## monoclinic hafnia, lutetium–nitrogen defect pair (Lu_Hf–N_O)
r2SCAN meta-GGA results
remark: the host may rearrange around Lu_Hf–N_O(+3); the host may rearrange around Lu_Hf–N_O(+2)
trap level E_t − E_v (3+/2+): 0.70 eV